Simulation summary

## Mg2Al3Si2 (space group C2/m)
DFT (r2SCAN) results
orbital-resolved DOS at EF for Al 3p (eV⁻¹ per Al atom): 0.21
orbital-resolved DOS at EF for Si 3p (eV⁻¹ per Si atom): 0.23

## Sc3Mg2Al (space group P4/mmm)
DFT (r2SCAN) results
worst-axis resistivity scaling figure of merit ρ0 × λ: 27.9 ×10⁻¹⁶ Ω m²
transport spin polarisation: -7 %

## La3GdO (space group Pm-3m)
r2SCAN+rVV10 results
mean atoms-in-molecules (AIM) charge on La: 0.53 e
mean atoms-in-molecules (AIM) charge on Gd: -0.12 e
mean atoms-in-molecules (AIM) charge on O: -1.46 e

## La2Cu3InGe4 (space group P-4m2)
DFT (r2SCAN) results
dNN(Cu–Ge): 2.40 Å
dNN(In–Ge): 2.68 Å
dNN(La–Ge): 3.25 Å

## MgCoIrSn (space group F-43m)
DFT (r2SCAN) results
DOS at EF with SOC: 0.25 per eV per atom

## CsHgTe (space group Immm)
r2SCAN+rVV10 shifted to the HSE06 gap results
calculated onset–gap separation (E_onset − E_gap): 0.01 eV
photon energy hν at the 10 per micron onset of direct absorption: 2.10 eV
589 nm absorption coefficient due to k-conserving transitions: 10 per μm
ideal solar cell efficiency for a 0.5 μm thick absorber with direct absorption only: 31.4 %

## sanguite (KCuCl3)
DFT (r2SCAN) results
pressure coefficient of the band gap dE_g/dP: -17.6 meV/GPa
calculated volume deformation potential of the band gap aV: 0.29 eV
calculated change in the smallest direct energy gap per unit volumetric strain: 0.27 eV
d(log moment)/d(log volume): 0.04
bulk modulus under hydrostatic loading: 16.4 GPa

## Ba4CaMg3 (space group Pmmm)
DFT (r2SCAN) results
absorption cross section per particle volume (C_abs/V) for a small sphere immersed in water, 400 to 700 nm: 34 μm²/μm³
absorption cross section per particle volume (C_abs/V) for a small sphere immersed in water, 700 to 1350 nm: 9.0 μm²/μm³

## Na2RuH6 (space group Cmcm)
DFT (r2SCAN) results
average volume per atom: 8.7 Å3/atom

## Y3SiTe2 (space group C2/c)
r2SCAN+rVV10 results
Re(ε) at 633 nm: 7.1
ε2 at 633 nm: 7.4

## C26H24N2O6 (space group P-1)
r2SCAN+rVV10 results
effective hole mass along a direction 3 degrees from the crystallographic b axis: 25 m_e

## SrNiP2O7 (space group P21/c)
r2SCAN+U results
EFG Vzz (Sr): 4.06 ×10²¹ V/m²
asymmetry parameter η of the Sr EFG tensor: 0.84
size of the Sr NMR quadrupolar coupling CQ: 29.9 MHz
highest ν_NQR(Sr): 4.69 MHz
EFG Vzz (Ni): 7.30 ×10²¹ V/m²
asymmetry parameter η of the Ni EFG tensor: 0.53

## Sc6Cu7Zn16 (space group Fm-3m)
DFT (r2SCAN) results
absorption cross section per particle volume (C_abs/V) for a small sphere immersed in water, 400 to 700 nm: 22 μm²/μm³
absorption cross section per particle volume (C_abs/V) for a small sphere immersed in water, 700 to 1350 nm: 3.8 μm²/μm³

## Bi2InSe4Cl (space group C2/m)
r2SCAN+rVV10 results
me* (DOS): 0.40 m_e
effective density of states at the conduction band edge at 300 K: 6.2e+18 cm⁻³
energy separation to the next conduction band: 0.77 eV
hole effective mass mh*: 0.54 m_e
density of states effective mass of holes: 2.5 m_e
effective density of states for holes at T = 300 K: 9.8e+19 cm⁻³

## C6H10O2S (space group Pnma)
r2SCAN+rVV10 shifted to the HSE06 gap results
na(589 nm): 1.69
refractive index nb at 589 nm: 1.62
real part of the refractive index for E ∥ c at 589 nm: 1.71

## RaCoO2Br (space group Cmcm)
r2SCAN+U results
energy separation to the next valence band of the same spin: 0.45 eV

## changchengite (BiIrS)
r2SCAN shifted to the HSE06 gap results
long-wavelength index of refraction: 4.14
clamped-ion dielectric permittivity ε(∞): 17.2
index of refraction at 589 nm: 6.05
photon energy hν at the 1 per micron onset of direct absorption: 1.76 eV
calculated onset–gap separation (E_onset − E_gap): 0.36 eV
photon energy hν at the 10 per micron onset of direct absorption: 1.85 eV

## Li2TlPSe4 (space group I-42m)
r2SCAN+rVV10 results
me* (∥ ab): 0.94 m_e
electron effective mass along c: 1.6 m_e

## Bi3Al5S12 (space group Ia-3d)
hybrid DFT (HSE06) results
calculated electronic band gap: 2.82 eV

## VCrPd (space group P4/nmm)
DFT (r2SCAN) results
Cr–Cr nearest-neighbor distance: 2.55 Å
dNN(V–Pd): 2.58 Å

## C26H40P2 (space group P-1)
r2SCAN+rVV10 results
me* (DOS): 4.1 m_e
effective density of states at the conduction band edge at 300 K: 2.1e+20 cm⁻³
energy separation to the next conduction band: 0.03 eV
hole effective mass mh*: 10 m_e
density of states effective mass of holes: 9.1 m_e
effective density of states for holes at T = 300 K: 6.8e+20 cm⁻³

## FeCo3 (space group Pnma)
DFT (r2SCAN) results
calculated electronic band gap: 0.00 eV

## La2CoZnBi (space group P4/mmm)
r2SCAN+rVV10 results
K0: 66 GPa

## TlPb2NpO8 (space group Cmmm)
DFT (r2SCAN) results
magnetic polarization J: 0.082 T
P(EF): -12 %

## KBiGeS3 (space group P21/m)
r2SCAN+rVV10 results
average atomic basin volume of potassium from Bader analysis: 21.3 Å³
average atomic basin volume of bismuth from Bader analysis: 21.6 Å³
average atomic basin volume of germanium from Bader analysis: 17.7 Å³
average atomic basin volume of sulfur from Bader analysis: 32.0 Å³

## Hf2ZnP (space group P21/m)
DFT (r2SCAN) results
C44: 149 GPa
C55: 81.9 GPa
C66: 83.2 GPa
C15: -19.6 GPa
C25: 13.8 GPa
C35: -4.3 GPa

## ZnBeS2 (space group Cm)
DFT (r2SCAN) results
m*h,b: 0.51 m_e
hole eff. mass (14° from a): 1.4 m_e
hole eff. mass (14° from ab-plane normal): 1.8 m_e

## BaCu2SiSe4 (space group P3221)
DFT (r2SCAN) results
C11: 90.4 GPa
C12: 32.5 GPa
C13: 35.6 GPa
C33: 94.0 GPa
C44: 28.9 GPa
C14: -0.4 GPa

## YPSe4 (space group P21/c)
hybrid DFT (HSE06) results
calculated electronic band gap: 2.08 eV

## Mg5Rh4Bi (space group P4/mmm)
DFT (r2SCAN) results
unscreened plasma energy of the conduction electrons: 6.38 eV
minimum unscreened plasma energy over polarizations: 4.39 eV
lowest bulk plasmon energy: 14.63 eV
Q_LSP (−ε′/ε″) at 633 nm: 0.93
fraction of incident sunlight absorbed by an opaque specimen: 27 %
T_lum (film thickness 10 nm): 33 %

## Fe3Pd12Zn (space group P4/mmm)
DFT (r2SCAN) results
Drude plasma frequency: 4.65 eV
vF,rms: 4.32 ×10⁵ m/s
product of resistivity and mean free path: 13.1 ×10⁻¹⁶ Ω m²
ωp,min: 4.53 eV
max. plasma freq.: 4.70 eV
ρ0λ along the best axis: 12.3 ×10⁻¹⁶ Ω m²

## C9H20Cl2N2O5Pt (space group P-1)
r2SCAN+rVV10 shifted to the HSE06 gap results
photon energy hν at the 1 per micron onset of direct absorption: 4.26 eV
calculated onset–gap separation (E_onset − E_gap): 0.16 eV
photon energy hν at the 10 per micron onset of direct absorption: 5.28 eV
589 nm absorption coefficient due to k-conserving transitions: 0.00 per μm
ideal solar cell efficiency for a 0.5 μm thick absorber with direct absorption only: 0.0 %